{"formula": "vanadium gold phosphide V₂Au₃P₃", "sg": "No. 12", "xc": "PET-MAD, harmonic, on a structure that the potential relaxed and DFT didn't", "lowest zone-center optical phonon frequency (MLIP, imaginary shown as negative) [1/cm]": 6, "maximum phonon frequency at Γ from a machine-learned interatomic potential (no NAC) [1/cm]": 422, "minimum phonon frequency over cell-doubling q-points with a machine-learned interatomic potential (negative values denote imaginary frequencies) [1/cm]": 3, "phonon ω_max (MLIP) [1/cm]": 443}
{"formula": "platinum aluminum selenide Pt₃Al₂Se₆", "sg": "No. 58", "case": "nonmagnetic calculation", "xc": "r2SCAN+rVV10", "V/N [Å^3/atom]": 22}
{"formula": "Ba₂TeSe", "sg": "No. 166", "case": "light: 405, lifetime: 1, gap: HSE06, bands: semilocal", "xc": "HSE06, with r2SCAN's spin-orbit correction", "calculated absorber band gap in the cell [eV]": 2.16}
{"formula": "scandium zinc germanide ScZn₂Ge₃", "sg": "No. 139", "xc": "r2SCAN meta-GGA", "ρ [g/cm³]": 5.84, "formation energy with respect to competing phases [meV atom⁻¹]": 132, "atomization energy per atom [eV/atom]": 3.29, "DOS(EF) [per eV per atom]": 0.34}
{"formula": "cubic SrHfO3", "sg": "Pm-3m", "xc": "r2SCAN meta-GGA", "E_f [eV/atom]": -3.6, "measured": "SrHfO3 (Pnma): formation enthalpy = -426.26 kcal/mol (298 K)"}
{"formula": "Lu-Co-Tl-Ga compound Lu₄Co₄Tl₃Ga", "sg": "No. 25", "xc": "GGA-PBEsol", "shear elastic modulus [GPa]": 37, "Young's modulus [GPa]": 98}
{"formula": "delta-AlO₂H", "sg": "No. 31", "xc": "HSE06 hybrid DFT", "magnetic moment per atom [μB/atom]": 0.0}
{"formula": "Ba₃O₄", "sg": "No. 63", "xc": "r2SCAN meta-GGA", "calculated band gap Eg [eV]": 3.2}
{"formula": "MgSc₂GeP₄", "sg": "No. 156", "xc": "r2SCAN+rVV10", "V/N [Å^3/atom]": 20}
{"formula": "cesium platinum germanide Cs₂PtGe₃", "sg": "No. 189", "xc": "r2SCAN meta-GGA", "magnetic moment per atom [μB/atom]": 0.0}
{"formula": "Fe6CoRh5", "sg": "Immm", "case": "(112) surface", "xc": "r2SCAN meta-GGA", "work function [eV]": 4.4}
{"formula": "CuO", "sg": "P6222", "xc": "r2SCAN+U", "site magnetic moment (max.) [μB]": 0.61, "magnetization [T]": 0.00, "energy advantage of parallel spin alignment over the best alternative arrangement [meV per magnetic atom]": -68, "measured": "CuO (C2/c): ordered moment = 0.65 μB (for Cu)"}
{"formula": "tin oxide Sn₃O₄", "sg": "No. 12", "case": "scheme: MBD-FI, parts: layers", "xc": "HSE06+TS (on r2SCAN+rVV10's structures)", "exfoliation energy per unit area (HSE06+TS-vdW) [meV Å⁻²]": 27.2}
{"formula": "cryolite-type DyK₃F₆", "xc": "r2SCAN meta-GGA", "V/N [Å^3/atom]": 18}
{"formula": "Co7Rh", "sg": "Fm-3m", "case": "(211) surface", "xc": "r2SCAN meta-GGA", "surface energy σ [J m-2]": 2.5}
{"formula": "NaSbN2", "sg": "I-42d", "case": "(112) surface", "xc": "r2SCAN meta-GGA", "remark": "may be polar", "surface energy σ [J m-2]": 1.6}